## Cs₂Bi₂PaTe₆ (space group C2/m, #12)
r2SCAN+rVV10 shifted to the HSE06 gap results
n(589 nm, E ⊥ ab): 2.60
refractive index n at 4° from [100] (λ = 589 nm): 3.00
principal refractive index at 589 nm approximately along b*: 3.02

## tetragonal Ru2Si3 (space group P-4c2)
r2SCAN shifted to the HSE06 gap results
ordinary refractive index at 589 nm: 5.32
refractive index at 589 nm for light polarized along c: 5.65

## C₁₅H₈Cl₄N₂O (space group P1̄, #2)
r2SCAN+rVV10 shifted to the HSE06 gap results
refractive index n at 31° from [100] (λ = 589 nm): 1.74
refractive index n for 589 nm light polarised at 45° to the c axis: 2.02
refractive index at 589 nm for light polarized at 39° to b: 2.19

## rubidium cyanate (RbOCN) (space group Ima2, #46)
r2SCAN shifted to the HSE06 gap results
refractive index for 589 nm light polarised parallel to the a-axis: 1.47
index of refraction along b at a wavelength of 589 nm: 1.65
refractive index at 589 nm for light polarized along c: 1.66

## dysprosium oxymolybdate (Dy₂MoO₆) (space group C2/c, #15)
r2SCAN shifted to the HSE06 gap results
index of refraction along b at a wavelength of 589 nm: 2.14
refractive index n for 589 nm light polarised at 3° to the c axis: 2.21
refractive index at 589 nm for light polarized almost perpendicular to the bc plane: 2.26

## CsK₂Mg₃H₉ (space group R3̄m, #166)
r2SCAN shifted to the HSE06 gap results
ordinary refractive index at 589 nm: 1.79
refractive index at 589 nm for light polarized along c: 1.80

## Ca₂SmTaO₆ (space group Pc, #7)
r2SCAN shifted to the HSE06 gap results
refractive index n for 589 nm light polarised at 17° to the c axis: 1.97
index of refraction along b at a wavelength of 589 nm: 2.01
refractive index n at 17° from [100] (λ = 589 nm): 2.02

## Li₂YNpO₆ (space group R3̄, #148)
r2SCAN shifted to the HSE06 gap results
ordinary refractive index at 589 nm: 2.17
refractive index at 589 nm for light polarized along c: 2.12

## Ca₂Cr(PO₄)₂·2H₂O (space group P1̄, #2)
r2SCAN+U shifted to the HSE06 gap results
refractive index n at 41° from [100] (λ = 589 nm): 1.63
refractive index n for 589 nm light polarised at 45° to the c axis: 1.65
refractive index n at 49° from [100] (λ = 589 nm): 1.67

## HgZn₃S₄ (space group Pmn2₁, #31)
r2SCAN shifted to the HSE06 gap results
refractive index for 589 nm light polarised parallel to the a-axis: 2.56
index of refraction along b at a wavelength of 589 nm: 2.53
refractive index at 589 nm for light polarized along c: 2.57

## rhombohedral boron monosulfide
r2SCAN+rVV10 shifted to the HSE06 gap results
ordinary refractive index at 589 nm: 2.62
refractive index at 589 nm for light polarized along c: 2.20

## LiH₂Cl (space group Amm2, #38)
r2SCAN+rVV10 shifted to the HSE06 gap results
refractive index for 589 nm light polarised parallel to the a-axis: 1.44
index of refraction along b at a wavelength of 589 nm: 1.48
refractive index at 589 nm for light polarized along c: 1.44

## CrPaSe4 (space group C2/c)
r2SCAN shifted to the HSE06 gap results
refractive index at 589 nm for light polarized along c: 4.07
index of refraction along b at a wavelength of 589 nm: 4.39
refractive index at 589 nm normal to the bc plane: 4.43

## Rb₂TlMn₂F₇ (space group I4/mmm, #139)
r2SCAN+U shifted to the HSE06 gap results
ordinary refractive index at 589 nm: 1.61
refractive index at 589 nm for light polarized along c: 1.60

## Ca₂GeAs₂ (space group P2₁/c, #14)
r2SCAN shifted to the HSE06 gap results
refractive index n at 4° from [100] (λ = 589 nm): 2.92
index of refraction along b at a wavelength of 589 nm: 3.46
589 nm index of refraction with vibration direction nearly normal to (001): 4.35

## Cu2Al2TeS3 (space group C2)
r2SCAN shifted to the HSE06 gap results
refractive index n at 31° from [100] (λ = 589 nm): 2.66
index of refraction along b at a wavelength of 589 nm: 2.66
refractive index n for 589 nm light polarised at 57° to the c axis: 2.69